First-principles data

crystal; symmetry; system; theory; result
LaSiP3; P21/c; -; HSE06+SOC; undoped Seebeck coefficient with scattering by density of states (600 K) -971 μV/K
ZnO; P63mc; electron carriers; HSE06+SOC; Seebeck coefficient at 600 K (doping 1e+18 per cm³) -405 μV/K